Relaxed structures from a DFT study of a Si vacancy near the interface of Al2O3 on 4H-SiC(0001)

They can include metastable forms and reference structures, such as a clean host or a free molecule. Learned potentials proposed many of the starting structures, and made any amorphous part.

A periodic cell (Al50C75H4O81Si74, net moment 4 μB), relaxed in r2SCAN:
284
Lattice="11.0974 0 0 -0.4268 11.0892 0 0.2194 0.2714 24.2736" pbc="T T T"
C 8.166 0.782 0.116
C 10.318 3.066 0.209
C 7.303 3.732 0.202
C 4.267 4.425 0.162
C 6.472 6.637 0.212
C 0.427 8.192 0.204
C 8.667 8.898 0.25
C 5.575 9.615 0.172
C 0.05 0.076 0.281
C 5.166 1.5 0.308
C 3.418 7.497 0.266
C 2.578 10.462 0.275
C 2.202 2.323 0.365
C 1.281 5.222 0.37
C 9.448 5.965 0.422
Si 6.476 0.249 0.8
Si 8.599 2.508 0.778
Si 5.594 3.259 0.826
Si 4.727 6.174 0.756
Si 6.88 8.38 0.777
Si 8.994 10.668 0.841
Si 0.448 1.827 0.876
Si 7.718 5.433 0.895
Si 1.693 7.002 0.862
Si 3.912 9.19 0.89
Si 0.864 9.883 0.879
Si 3.479 1.06 0.97
Si 2.626 4.041 0.994
Si 10.694 4.726 1.045
Si 9.903 7.685 0.984
C 6.464 0.284 2.744
C 8.598 2.51 2.704
C 5.586 3.261 2.727
C 4.724 6.213 2.699
C 6.895 8.417 2.692
C 9.023 10.657 2.733
C 3.461 1.051 2.81
C 0.482 1.792 2.772
C 2.607 4.013 2.841
C 7.721 5.455 2.783
C 1.74 6.956 2.771
C 9.87 7.694 2.839
C 3.882 9.188 2.76
C 0.909 9.913 2.772
C 10.708 4.729 2.877
Si 6.886 2.031 3.342
Si 5.176 7.936 3.348
Si 1.749 0.548 3.413
Si 9.858 1.29 3.382
Si 3.904 2.777 3.425
Si 8.987 4.22 3.426
Si 6.005 4.983 3.381
Si 3.036 5.748 3.41
Si 8.148 7.189 3.402
Si 2.182 8.68 3.407
Si 10.292 9.43 3.413
Si 7.321 10.137 3.355
Si 4.331 10.898 3.401
Si 0.9 3.5 3.455
Si 0.05 6.467 3.457
C 6.924 2.234 5.189
C 7.462 9.995 5.197
C 4.121 10.841 5.236
C 1.74 0.551 5.305
C 9.862 1.29 5.288
C 3.888 2.771 5.312
C 0.903 3.501 5.333
C 9.008 4.238 5.316
C 6.003 4.998 5.285
C 3.033 5.732 5.307
C 0.048 6.462 5.335
C 8.151 7.184 5.298
C 5.167 7.936 5.267
C 2.178 8.666 5.304
C 10.306 9.426 5.304
Si 3.452 1.056 5.939
Si 0.468 1.778 5.938
Si 8.586 2.507 5.936
Si 5.586 3.269 5.928
Si 2.609 4.005 5.938
Si 10.716 4.734 5.947
Si 7.718 5.465 5.925
Si 4.737 6.223 5.927
Si 1.753 6.95 5.947
Si 9.857 7.7 5.928
Si 6.86 8.414 5.93
Si 3.897 9.152 5.938
Si 0.911 9.909 5.933
Si 9.019 10.662 5.927
C 3.452 1.042 7.817
C 0.473 1.772 7.823
C 8.569 2.511 7.821
C 5.601 3.265 7.812
C 2.609 3.998 7.826
C 10.712 4.73 7.829
C 7.728 5.476 7.809
C 4.741 6.218 7.82
C 1.752 6.943 7.832
C 9.857 7.702 7.807
C 6.864 8.424 7.816
C 3.883 9.162 7.829
C 0.907 9.9 7.819
C 9.006 10.653 7.809
C 6.434 0.284 8.035
Si 8.154 0.786 8.448
Si 5.154 1.548 8.436
Si 10.279 2.998 8.445
Si 4.319 4.492 8.448
Si 9.432 5.981 8.448
Si 8.57 8.926 8.446
Si 10.722 11.127 8.441
Si 2.182 2.273 8.455
Si 7.305 3.767 8.46
Si 1.323 5.219 8.464
Si 6.453 6.696 8.465
Si 3.456 7.44 8.466
Si 0.468 8.172 8.455
Si 5.585 9.631 8.483
Si 2.608 10.407 8.46
C 5.161 1.554 10.318
C 10.265 2.984 10.326
C 4.32 4.485 10.344
C 9.45 5.996 10.321
C 8.565 8.933 10.326
C 10.723 11.112 10.325
C 8.122 0.779 10.356
C 2.188 2.277 10.365
C 7.314 3.789 10.377
C 1.322 5.201 10.369
C 6.461 6.693 10.354
C 3.447 7.435 10.364
C 0.476 8.159 10.351
C 5.575 9.634 10.397
C 2.606 10.418 10.367
Si 0.466 1.758 10.913
Si 8.549 2.501 10.909
Si 5.612 3.266 10.937
Si 10.686 4.725 10.95
Si 8.994 10.65 10.922
Si 6.396 0.288 10.986
Si 3.477 1.062 10.972
Si 2.616 4 10.957
Si 7.783 5.531 11.044
Si 4.756 6.213 10.96
Si 1.743 6.914 10.976
Si 9.851 7.718 10.968
Si 6.869 8.411 11.016
Si 3.866 9.154 10.977
Si 0.9 9.878 10.958
H 0.494 1.709 12.387
O 10.586 4.671 12.534
H 4.723 6.186 12.451
O 6.17 0.343 12.619
O 3.619 1.151 12.649
O 8.424 2.449 12.57
O 5.6 3.199 12.609
O 2.764 4.016 12.638
O 1.824 6.868 12.64
O 9.746 7.893 12.623
O 6.912 8.271 12.614
O 3.735 9.247 12.631
O 0.879 9.683 12.604
O 9.072 10.733 12.557
O 8.013 5.684 12.678
Al 4.241 10.829 13.487
Al 3.998 2.904 13.575
Al 8.123 7.427 13.571
Al 9.342 4.132 13.659
Al 2.005 8.493 13.682
Al 10.171 9.443 13.698
Al 9.564 1.059 13.757
Al 6.899 2.369 13.762
Al 2.545 5.437 13.931
O 10.316 2.64 14.137
O 10.49 11.138 14.41
O 7.959 1.033 14.609
O 5.133 1.952 14.644
O 7.73 3.776 14.603
O 8.702 8.915 14.624
O 2.71 10.163 14.609
O 3.928 4.405 14.733
O 2.874 7.099 14.733
O 0.467 8.757 14.78
O 2.038 1.718 14.874
Al 1.102 11.09 14.875
O 1.257 4.575 14.962
O 9.754 5.253 15.049
Al 0.698 2.829 15.052
O 5.153 10.46 15.139
O 7.612 6.829 15.244
Al 7.93 5.146 15.735
Al 6.683 11.184 15.781
Al 0.127 5.514 15.979
Al 3.823 9.625 16.071
Al 8.143 8.392 16.225
Al 4.739 1.392 16.256
Al 4.438 4.412 16.419
Al 2.839 7.176 16.491
O 10.953 2.405 16.63
O 0.975 6.902 16.641
Al 0.37 8.629 16.606
O 0.588 10.697 16.614
O 6.229 4.398 16.76
O 4.53 8.011 16.824
O 6.399 1.389 16.896
O 2.311 8.897 16.855
O 7.365 10.02 16.901
O 3.471 11.133 17.029
O 4.052 2.792 17.138
O 9.7 8.466 17.154
O 8.881 5.073 17.318
O 3.251 5.548 17.268
Al 0.229 0.96 17.561
O 0.337 4.717 17.635
Al 6.846 2.957 17.691
Al 10.031 3.581 17.748
O 7.287 7.452 17.718
Al 1.917 10.46 17.856
O 8.525 2.632 18.085
Al 5.623 7.783 18.206
O 1.842 1.121 18.372
Al 1.87 5.187 18.408
Al 8.641 6.485 18.36
O 9.654 11.231 18.539
Al 3.277 2.133 18.581
O 0.577 9.079 18.613
Al 7.117 10.317 18.684
O 5.537 9.488 18.885
Al 9.896 9.083 18.979
O 10.629 2.622 19.227
O 2.376 3.575 19.2
Al 9.145 1.468 19.397
O 6.157 3.463 19.354
O 9.822 7.244 19.421
O 2.682 10.021 19.359
O 4.598 1.196 19.471
O 5.355 6.463 19.512
O 7.365 0.816 19.552
O 8.181 9.301 19.609
O 1.687 6.451 19.678
Al 4.302 10.477 19.669
O 8.131 5.513 19.763
Al 1.778 8.427 19.826
Al 6.47 5.119 19.938
Al 1.01 2.845 20.103
Al 5.918 2.049 20.45
O 3.386 8.142 20.587
Al 9.431 6.287 20.921
O 10.204 9.707 20.936
O 1.515 1.371 21.029
Al 4.42 6.898 21.057
O 9.616 1.167 21.198
O 0.675 4.187 21.178
Al 1.502 5.819 21.423
Al 8.518 9.186 21.404
O 4.515 10.335 21.432
Al 11.154 0.266 21.479
O 1.365 9.083 21.515
O 4.42 2.558 21.599
O 3.417 5.474 21.591
O 11.018 6.844 21.734
O 8.28 7.397 21.71
O 7.202 2.34 21.786
O 6.441 5.146 21.776
O 5.727 7.883 21.849
O 9.248 4.689 22.009
Al 3.024 9.335 22.031
O 7.271 10.361 21.962
Al 2.978 1.442 22.118
Al 8.257 0.944 22.375
Al 7.655 3.958 22.511
Al -0.004 8.519 22.529
Al 5.755 9.602 22.48
Al 3.93 4.067 22.606
Al 6.88 6.784 22.561
Al 10.844 4.201 22.726
O 2.751 10.96 23.023
O 0.399 0.354 23.131
O 3.511 8.033 23.11
O 9.37 9.148 23.109
O 2.592 2.821 23.163
O 1.228 5.256 23.213
H 5.367 1.753 23.488
H 9.719 6.285 23.608

A periodic cell (Al50C75H4O81Si74, charge +2), relaxed in r2SCAN:
284
Lattice="11.0974 0 0 -0.4268 11.0892 0 0.2194 0.2714 24.2736" pbc="T T T"
C 8.174 0.787 0.097
C 10.318 3.069 0.224
C 7.306 3.736 0.208
C 4.273 4.427 0.173
C 6.473 6.644 0.22
C 0.426 8.197 0.204
C 5.573 9.611 0.159
C 0.048 0.08 0.292
C 5.16 1.51 0.287
C 3.418 7.503 0.286
C 8.664 8.902 0.257
C 2.578 10.466 0.281
C 2.206 2.325 0.373
C 1.282 5.224 0.375
C 9.45 5.969 0.427
Si 6.474 0.253 0.731
Si 8.598 2.508 0.767
Si 5.6 3.259 0.819
Si 4.73 6.176 0.756
Si 6.879 8.389 0.769
Si 8.986 10.672 0.836
Si 0.451 1.829 0.874
Si 7.721 5.441 0.892
Si 1.689 7.006 0.861
Si 3.914 9.199 0.887
Si 0.862 9.883 0.875
Si 3.484 1.061 0.968
Si 2.628 4.045 0.991
Si 10.694 4.731 1.048
Si 9.904 7.689 0.979
C 6.461 0.288 2.646
C 8.591 2.508 2.727
C 5.598 3.25 2.749
C 4.728 6.208 2.707
C 6.891 8.434 2.713
C 3.476 1.045 2.827
C 0.491 1.792 2.778
C 2.61 4.014 2.844
C 7.722 5.466 2.789
C 1.741 6.961 2.78
C 9.869 7.7 2.841
C 3.887 9.197 2.782
C 0.902 9.917 2.778
C 9.008 10.662 2.756
C 10.705 4.731 2.886
Si 6.882 1.992 3.293
Si 5.175 7.927 3.346
Si 7.289 10.171 3.306
Si 4.366 10.907 3.348
Si 1.757 0.544 3.411
Si 9.871 1.296 3.382
Si 3.902 2.783 3.422
Si 8.981 4.226 3.425
Si 6.013 4.978 3.38
Si 3.036 5.75 3.409
Si 8.149 7.202 3.4
Si 2.177 8.688 3.406
Si 10.283 9.433 3.411
Si 0.902 3.504 3.454
Si 0.048 6.472 3.458
C 1.81 0.542 5.307
C 9.89 1.3 5.288
C 6.823 1.774 5.295
C 3.89 2.776 5.309
C 0.905 3.504 5.333
C 8.961 4.211 5.319
C 6.02 4.933 5.287
C 3.034 5.734 5.307
C 0.04 6.473 5.339
C 8.124 7.248 5.301
C 5.166 7.913 5.263
C 2.207 8.717 5.308
C 10.247 9.456 5.307
C 7.122 10.332 5.298
C 4.573 10.965 5.318
C 6.46 0.299 5.456
Si 3.539 1.052 5.914
Si 0.508 1.777 5.933
Si 8.561 2.454 5.916
Si 5.597 3.19 5.908
Si 2.608 4.01 5.935
Si 10.7 4.726 5.943
Si 7.706 5.486 5.923
Si 4.744 6.189 5.92
Si 1.765 6.969 5.943
Si 9.845 7.716 5.929
Si 6.82 8.484 5.905
Si 3.954 9.186 5.91
Si 0.895 9.924 5.931
Si 8.956 10.707 5.907
C 3.511 1.018 7.801
C 0.487 1.765 7.816
C 8.532 2.489 7.809
C 5.63 3.225 7.8
C 2.618 3.993 7.821
C 10.703 4.725 7.824
C 7.726 5.495 7.804
C 4.751 6.21 7.811
C 1.761 6.955 7.826
C 9.854 7.71 7.805
C 6.859 8.48 7.799
C 3.911 9.204 7.809
C 0.893 9.905 7.813
C 8.949 10.664 7.796
Si 10.281 2.989 8.442
Si 8.574 8.93 8.45
Si 10.71 11.135 8.444
Si 8.134 0.789 8.502
Si 5.162 1.555 8.496
Si 2.201 2.273 8.456
Si 7.309 3.784 8.467
Si 4.321 4.481 8.453
Si 1.325 5.219 8.464
Si 9.434 5.987 8.45
Si 6.448 6.71 8.464
Si 3.467 7.44 8.461
Si 0.466 8.174 8.457
Si 5.584 9.621 8.536
Si 2.599 10.406 8.46
C 5.175 1.546 10.328
C 10.261 2.98 10.317
C 4.326 4.482 10.341
C 9.45 6 10.316
C 6.46 6.709 10.341
C 0.476 8.157 10.344
C 8.567 8.938 10.321
C 10.715 11.112 10.32
C 8.103 0.78 10.357
C 2.198 2.271 10.356
C 7.312 3.8 10.376
C 1.325 5.199 10.364
C 3.453 7.442 10.352
C 5.579 9.654 10.39
C 2.601 10.416 10.356
Si 0.468 1.758 10.911
Si 8.545 2.516 10.921
Si 10.683 4.727 10.947
Si 8.995 10.647 10.932
Si 6.399 0.29 11.027
Si 3.47 1.05 10.98
Si 5.619 3.276 10.961
Si 2.619 3.998 10.965
Si 7.784 5.548 11.046
Si 4.76 6.219 10.958
Si 1.744 6.915 10.977
Si 9.855 7.717 10.975
Si 6.881 8.416 11.018
Si 3.857 9.159 10.981
Si 0.896 9.871 10.962
H 0.505 1.717 12.383
H 4.734 6.193 12.446
O 10.569 4.669 12.526
O 6.173 0.33 12.637
O 3.622 1.135 12.642
O 8.415 2.445 12.567
O 5.588 3.186 12.619
O 2.762 4.01 12.637
O 1.831 6.87 12.633
O 9.742 7.902 12.62
O 6.905 8.296 12.609
O 3.759 9.253 12.621
O 0.885 9.671 12.598
O 9.06 10.746 12.556
O 7.988 5.719 12.668
Al 4.244 10.819 13.515
Al 3.96 2.876 13.611
Al 8.111 7.441 13.58
Al 9.36 4.125 13.686
Al 1.991 8.479 13.705
Al 10.183 9.433 13.719
Al 9.572 1.051 13.777
Al 6.898 2.378 13.787
Al 2.552 5.43 13.951
O 10.331 2.633 14.128
O 10.519 11.137 14.39
O 7.963 1.036 14.614
O 5.13 1.928 14.645
O 7.74 3.785 14.597
O 8.698 8.925 14.623
O 2.713 10.162 14.601
O 3.926 4.393 14.74
O 2.874 7.094 14.733
O 2.074 1.753 14.83
O 0.462 8.73 14.782
Al 1.128 11.122 14.883
O 1.254 4.583 14.958
Al 0.71 2.839 15.054
O 9.759 5.257 15.053
O 5.166 10.439 15.138
O 7.613 6.835 15.243
Al 7.925 5.152 15.745
Al 6.69 11.177 15.786
Al 0.13 5.519 15.991
Al 3.836 9.618 16.081
Al 8.147 8.394 16.232
Al 4.751 1.396 16.275
Al 4.447 4.415 16.427
Al 2.847 7.174 16.498
O 10.972 2.399 16.62
Al 0.38 8.624 16.615
O 0.606 10.719 16.607
O 0.987 6.899 16.654
O 6.244 4.397 16.752
O 4.535 8.008 16.826
O 2.315 8.899 16.845
O 6.413 1.389 16.896
O 7.372 10.018 16.907
O 3.481 11.132 17.024
O 4.063 2.796 17.145
O 9.708 8.468 17.149
O 8.888 5.07 17.32
O 3.26 5.547 17.27
Al 0.243 0.97 17.582
O 0.345 4.711 17.636
Al 6.863 2.958 17.691
Al 10.043 3.576 17.746
O 7.298 7.448 17.719
Al 1.927 10.463 17.856
O 8.541 2.624 18.082
Al 5.634 7.78 18.203
O 1.86 1.121 18.385
Al 1.877 5.186 18.41
Al 8.652 6.483 18.365
O 9.668 11.215 18.543
Al 3.29 2.141 18.591
O 0.582 9.086 18.61
Al 7.12 10.315 18.688
O 5.544 9.483 18.89
Al 9.899 9.09 18.97
O 10.654 2.599 19.211
O 2.386 3.579 19.21
O 2.697 10.004 19.349
Al 9.158 1.459 19.391
O 6.172 3.461 19.35
O 9.829 7.251 19.424
O 4.608 1.194 19.473
O 5.361 6.455 19.506
O 7.373 0.817 19.558
O 8.188 9.303 19.613
O 1.691 6.449 19.68
Al 4.308 10.476 19.666
O 8.142 5.511 19.771
Al 1.781 8.428 19.826
Al 6.48 5.116 19.936
Al 1.022 2.839 20.106
Al 5.935 2.044 20.44
O 3.377 8.131 20.611
Al 9.438 6.291 20.922
O 1.525 1.368 21.043
Al 4.425 6.885 21.036
O 10.207 9.696 20.961
O 9.631 1.165 21.191
O 0.678 4.18 21.183
Al 1.506 5.817 21.42
Al 8.515 9.182 21.402
O 4.508 10.336 21.434
Al 11.167 0.261 21.483
O 1.366 9.103 21.517
O 4.431 2.56 21.598
O 3.421 5.475 21.602
O 11.026 6.845 21.74
O 8.284 7.395 21.719
O 7.21 2.339 21.789
O 6.443 5.142 21.78
O 5.721 7.872 21.848
O 9.252 4.69 22.022
Al 3.026 9.332 22.033
O 7.27 10.358 21.965
Al 2.997 1.441 22.113
Al 8.268 0.942 22.351
Al 7.66 3.957 22.505
Al -0.01 8.531 22.511
Al 5.751 9.592 22.462
Al 3.944 4.066 22.6
Al 6.88 6.781 22.557
Al 10.846 4.196 22.725
O 2.755 10.963 23.039
O 0.38 0.355 23.144
O 3.516 8.057 23.139
O 9.362 9.149 23.123
O 2.614 2.812 23.177
O 1.227 5.249 23.223
H 5.332 1.795 23.468
H 9.724 6.288 23.613

A periodic cell (Al50C75H4O81Si74, charge +2), relaxed in r2SCAN:
284
Lattice="11.0974 0 0 -0.4268 11.0892 0 0.2194 0.2714 24.2736" pbc="T T T"
C 8.171 0.803 0.132
C 10.328 3.084 0.229
C 7.313 3.757 0.208
C 4.277 4.447 0.183
C 6.476 6.671 0.229
C 0.43 8.215 0.207
C 5.577 9.643 0.206
C 0.041 0.092 0.316
C 5.167 1.525 0.332
C 3.427 7.532 0.309
C 8.662 8.918 0.279
C 2.58 10.484 0.306
C 2.215 2.336 0.399
C 1.292 5.241 0.376
C 9.459 5.987 0.426
Si 6.482 0.28 0.791
Si 8.606 2.531 0.761
Si 5.607 3.283 0.817
Si 4.734 6.201 0.765
Si 6.881 8.414 0.804
Si 0.455 1.839 0.888
Si 7.729 5.466 0.889
Si 1.695 7.025 0.864
Si 3.915 9.225 0.928
Si 0.863 9.898 0.889
Si 8.978 10.682 0.877
Si 3.491 1.068 1.01
Si 2.634 4.059 1.002
Si 10.706 4.75 1.046
Si 9.91 7.707 0.986
C 8.61 2.547 2.735
C 4.728 6.232 2.712
C 6.886 8.462 2.746
C 6.47 0.34 2.762
C 0.487 1.799 2.792
C 5.599 3.293 2.759
C 7.729 5.493 2.784
C 1.749 6.975 2.782
C 9.875 7.715 2.848
C 3.894 9.224 2.817
C 0.9 9.928 2.79
C 8.984 10.67 2.802
C 3.491 1.045 2.875
C 2.619 4.021 2.855
C 10.723 4.751 2.883
Si 6.902 2.08 3.265
Si 1.757 0.552 3.428
Si 9.863 1.304 3.396
Si 3.912 2.787 3.436
Si 9.002 4.271 3.419
Si 6.019 5.026 3.376
Si 3.04 5.76 3.415
Si 8.154 7.227 3.404
Si 5.171 7.945 3.368
Si 2.179 8.7 3.416
Si 10.281 9.447 3.428
Si 7.261 10.188 3.425
Si 0.908 3.512 3.458
Si 0.059 6.49 3.46
Si 4.389 10.912 3.465
C 1.788 0.546 5.317
C 9.817 1.309 5.294
C 3.956 2.751 5.316
C 0.916 3.5 5.335
C 9.002 4.281 5.305
C 6.034 5.012 5.276
C 3.039 5.729 5.312
C 0.052 6.483 5.338
C 8.147 7.247 5.3
C 5.16 7.925 5.283
C 2.181 8.702 5.312
C 10.245 9.462 5.315
C 7.1 10.28 5.402
C 4.547 10.909 5.415
Si 0.483 1.78 5.947
Si 8.584 2.583 5.92
Si 5.636 3.316 5.916
Si 2.628 4 5.946
Si 7.728 5.516 5.934
Si 4.734 6.212 5.938
Si 9.86 7.721 5.941
Si 0.885 9.922 5.947
Si 3.518 1.031 5.964
Si 10.732 4.75 5.951
Si 1.761 6.959 5.956
Si 6.834 8.408 5.956
Si 3.893 9.127 5.958
Si 8.947 10.683 5.959
C 5.913 10.953 6.091
C 6.427 0.227 7.562
C 3.449 1.023 7.815
C 0.47 1.76 7.816
C 8.534 2.499 7.783
C 5.633 3.233 7.78
C 2.616 3.981 7.819
C 10.71 4.72 7.823
C 7.732 5.476 7.806
C 4.746 6.2 7.818
C 1.752 6.933 7.833
C 9.859 7.695 7.809
C 6.865 8.408 7.818
C 3.875 9.144 7.828
C 0.897 9.889 7.821
C 9.005 10.64 7.812
Si 8.123 0.749 8.379
Si 5.167 1.496 8.368
Si 10.277 2.985 8.431
Si 4.32 4.472 8.442
Si 2.181 2.261 8.457
Si 7.31 3.769 8.466
Si 1.325 5.206 8.469
Si 9.437 5.976 8.456
Si 6.453 6.679 8.477
Si 3.451 7.415 8.478
Si 0.466 8.161 8.466
Si 8.576 8.91 8.455
Si 5.575 9.592 8.462
Si 2.593 10.389 8.466
Si 10.719 11.118 8.451
C 5.184 1.517 10.242
C 8.089 0.759 10.275
C 10.254 2.965 10.304
C 4.325 4.46 10.327
C 9.449 5.987 10.318
C 6.457 6.684 10.349
C 8.565 8.92 10.319
C 5.579 9.641 10.341
C 10.718 11.1 10.323
C 2.191 2.26 10.353
C 7.314 3.783 10.364
C 1.322 5.184 10.364
C 3.45 7.418 10.364
C 0.475 8.144 10.351
C 2.6 10.4 10.354
Si 3.487 1.041 10.945
Si 0.464 1.746 10.908
Si 8.536 2.478 10.887
Si 5.617 3.237 10.915
Si 10.679 4.709 10.943
Si 8.98 10.643 10.902
Si 6.398 0.276 10.964
Si 2.617 3.981 10.955
Si 7.781 5.527 11.047
Si 4.758 6.192 10.961
Si 1.741 6.899 10.983
Si 9.851 7.706 10.976
Si 6.87 8.406 11.001
Si 3.869 9.146 10.964
Si 0.897 9.862 10.965
H 0.488 1.72 12.381
H 4.729 6.152 12.449
O 8.415 2.398 12.538
O 10.571 4.649 12.522
O 9.041 10.742 12.529
O 6.179 0.324 12.585
O 3.639 1.135 12.612
O 5.593 3.16 12.578
O 2.766 4.001 12.627
O 1.82 6.853 12.639
O 9.734 7.89 12.622
O 6.892 8.285 12.595
O 3.778 9.245 12.605
O 0.885 9.661 12.601
O 7.991 5.704 12.668
Al 4.257 10.812 13.479
Al 3.986 2.878 13.574
Al 8.095 7.432 13.571
Al 9.556 1.043 13.748
Al 9.36 4.117 13.681
Al 1.983 8.468 13.703
Al 10.164 9.423 13.709
Al 6.9 2.355 13.753
Al 2.549 5.418 13.943
O 10.317 2.62 14.13
O 10.497 11.122 14.378
O 7.954 1.023 14.601
O 5.135 1.928 14.625
O 7.735 3.771 14.573
O 8.68 8.919 14.616
O 2.707 10.142 14.585
O 3.931 4.386 14.724
O 2.871 7.084 14.731
O 2.051 1.719 14.832
O 0.45 8.726 14.778
Al 1.109 11.092 14.864
Al 0.701 2.818 15.05
O 1.254 4.564 14.956
O 9.757 5.241 15.054
O 5.159 10.444 15.123
O 7.609 6.822 15.241
Al 7.921 5.135 15.733
Al 6.685 11.172 15.778
Al 0.131 5.504 15.985
Al 3.824 9.616 16.06
Al 8.141 8.386 16.227
Al 4.745 1.388 16.25
Al 4.444 4.404 16.413
Al 2.843 7.169 16.493
O 10.966 2.391 16.628
O 0.98 6.89 16.649
Al 0.374 8.617 16.607
O 0.595 10.7 16.601
O 6.241 4.384 16.742
O 4.531 8.011 16.821
O 2.306 8.891 16.837
O 6.403 1.381 16.891
O 7.363 10.014 16.907
O 3.472 11.128 17.011
O 4.056 2.785 17.131
O 9.703 8.467 17.147
O 8.877 5.058 17.319
O 3.259 5.539 17.262
Al 0.238 0.95 17.569
O 0.34 4.705 17.635
Al 6.858 2.949 17.686
Al 10.038 3.569 17.748
O 7.296 7.446 17.719
Al 1.925 10.451 17.848
O 8.535 2.614 18.082
Al 5.632 7.786 18.196
O 1.851 1.105 18.386
Al 1.875 5.181 18.402
Al 8.649 6.475 18.36
O 9.665 11.216 18.55
Al 3.282 2.13 18.576
O 0.576 9.087 18.619
Al 7.116 10.317 18.688
O 5.543 9.481 18.899
Al 9.891 9.087 18.965
O 10.639 2.612 19.232
O 2.382 3.569 19.203
O 2.71 9.984 19.333
Al 9.156 1.46 19.4
O 6.171 3.464 19.352
O 9.824 7.251 19.419
O 4.599 1.196 19.479
O 5.361 6.464 19.509
O 7.364 0.818 19.567
O 8.185 9.313 19.621
O 1.696 6.447 19.674
Al 4.309 10.48 19.671
O 8.141 5.513 19.775
Al 1.776 8.436 19.834
Al 6.479 5.12 19.935
Al 1.02 2.839 20.109
Al 5.937 2.045 20.441
O 3.353 8.125 20.651
Al 9.441 6.301 20.919
Al 4.432 6.895 21.037
O 10.198 9.695 20.986
O 1.523 1.373 21.062
O 9.623 1.16 21.205
O 0.692 4.185 21.19
Al 1.516 5.825 21.415
Al 8.502 9.193 21.413
O 4.499 10.344 21.444
Al 11.165 0.263 21.499
O 1.361 9.145 21.524
O 4.437 2.565 21.613
O 3.431 5.483 21.612
O 11.036 6.861 21.736
O 8.288 7.402 21.721
O 7.212 2.347 21.801
O 6.446 5.155 21.785
O 5.722 7.888 21.857
O 9.261 4.7 22.025
O 7.256 10.365 21.988
Al 3.003 1.449 22.126
Al 3.018 9.349 22.051
Al 8.264 0.946 22.372
Al 7.666 3.97 22.501
Al -0.019 8.553 22.509
Al 5.734 9.605 22.494
Al 3.95 4.073 22.609
Al 6.882 6.797 22.563
Al 10.856 4.209 22.726
O 9.345 9.155 23.143
O 2.759 10.98 23.065
O 0.346 0.357 23.166
O 2.63 2.813 23.203
O 1.238 5.261 23.225
O 3.547 8.109 23.168
H 5.346 1.778 23.511
H 9.738 6.308 23.612
